Simulation summary

monoclinic CsAgLi$_2$Sn$_2$S$_4$ [#8] was studied in PBEsol, where its mean bond length between the Ag site and its 14 nearest neighbours equals 3.335 angstrom.